Computed values

Task: estimate the rev-vdW-DF2 result for Al(CH2CHCH2)(N(CH3)2)2 adsorbed on Al/Rh-terminated RhAl(110).
Answer: shortest Al-Rh distance (adsorbate Al, surface Rh) 2.42 Å, shortest aluminum-aluminum bond from adsorbate to surface 2.91 Å, shortest C-Rh distance (adsorbate C, surface Rh) 2.29 Å, shortest N-Al distance (adsorbate N, surface Al) 2.08 Å, aluminum–carbon bond length in the adsorbate 2.03 Å and longest C–C bond in the adsorbed species 1.49 Å